DFT results

* Cs2Sb2STe3 (space group P1): r²SCAN+D4 (remark: doubtful: it includes the strain energy of another functional's geometry) energy of formation -0.67 eV/atom
* Lu3Zn2Ga (space group P4/mmm): DFT-r2SCAN resistivity from phonons at 300 K (in the basal plane) 28.25 μΩ cm, resistivity from phonons at 300 K (along c) 30.20 μΩ cm, electron-phonon coupling constant λ 0.378, electrons' mean free path at 300 K 5.431 nm